Y3Ir6P5 (Pmmn); r²SCAN; energy of formation -1.07 eV/atom
CrGa2Nb6 (P-62m); r²SCAN; quadrupole coupling size (Ga) 27.7 MHz; highest NQR line (Ga) 13.8 MHz
Cl6InTlU (P-31c); r2SCAN+U; mean Bader basin volume (Tl) 34.4 Å³; mean Bader basin volume (In) 32.5 Å³; mean Bader basin volume (U) 19.1 Å³; mean Bader basin volume (Cl) 35.6 Å³
Al4Au3La2Si (P-4m2); r²SCAN; plasma frequency 4.11 eV; rms Fermi velocity 6.08 ×10⁵ m/s; resistivity times mean free path 18.6 ×10⁻¹⁶ Ω m²; lowest plasma frequency 2.93 eV; highest plasma frequency 4.58 eV; resistivity times mean free path along best axis 15.2 ×10⁻¹⁶ Ω m²
Cu2NiO2 (C2/c); r²SCAN; field gradient Vzz (Ni) -9.44 ×10²¹ V/m²; field gradient's asymmetry (Ni) 0.02; quadrupole coupling size (Ni) 37.0 MHz; highest NQR line (Ni) 18.5 MHz; field gradient Vzz (O) 1.75 ×10²¹ V/m²; field gradient's asymmetry (O) 0.48
CoFe5Pt4 (Pmmm); r²SCAN; states at the Fermi level 0.59 per eV per atom
Fe2GeS4 (Pnma); r²SCAN; energy of formation -0.46 eV/atom
LiRb2Sb2Y (Ibam), 121Sb Mössbauer spectrum; r2SCAN+rVV10; isomer shift against InSb (Sb) 1.24 mm/s; quadrupole coupling (Sb) -4.94 mm/s; field gradient Vzz (Sb) 11.3 ×10²¹ V/m²; field gradient's asymmetry (Sb) 0.26
Co2Ga3Sc (P6/mmm); r²SCAN; magnetisation 0.061 T; spin polarisation at Fermi level 2 %
LaCu3Ti4O12 (Im-3); r2SCAN+U; electrons per atom (filled shells, La 5d) 1.2; band centre from the Fermi level (filled shells, La 5d) -5.09 eV; electrons per atom (filled shells, La 4f) 0.2; band centre from the Fermi level (filled shells, La 4f) -3.97 eV; electrons per atom (filled shells, Cu 3d) 9.4; band centre from the Fermi level (filled shells, Cu 3d) -4.12 eV
InIr2RhY3Zn2 (Amm2); r²SCAN; shear modulus 36.6 GPa; Young's modulus 99.3 GPa; Poisson ratio 0.36; density 9.39 g/cm³; hydrostatic bulk modulus 116 GPa; universal anisotropy index 0.59
Cu5Ga3Y2 (Ibam); r²SCAN; wavelength (dip in reflectance) 400 nm; reflectance (dip in reflectance) 34 %